Calculated properties

We ran PBE on Ta2VC3 in #164 (uniaxially strained by -0.8% along [0001]) and found that its unit cell dimension a is 3.121 Å, its c lattice constant is 7.466 Å, its volumetric mass density is 11.83 g cm⁻³, its average nearest-neighbor distance is 2.175 Å, its minimum first-shell coordination distance d_min of Ta is 2.196 Å and its maximum first-shell bond length around tantalum is 2.235 Å.